Calculated properties

crystal & symmetry & theory & result \\
\hline
tetragonal ZrTi$_2$GaC & P4/mmm & r²SCAN & μ_0M_s 0.15 T; electron spin polarisation at ε$_F$ -10 % \\
monoclinic Ge$_2$SiSe$_4$ & P2$_1$/c & r2SCAN+rVV10 shifted to the HSE06 gap & refractive index n$_b$ at 589 nm 3.14; n at 589 nm along the indicatrix axis 7° from the crystallographic c axis 3.42; refractive index at 589 nm nearly normal to the bc plane 3.57 \\
monoclinic Pd$_3$Cu$_2$Au$_8$ & P2/m & r²SCAN & average volume per atom 16.4 Å^3/atom \\
Mn5ON4 & Immm & r²SCAN & magnetic moment per atom 0.00 μ_B/atom \\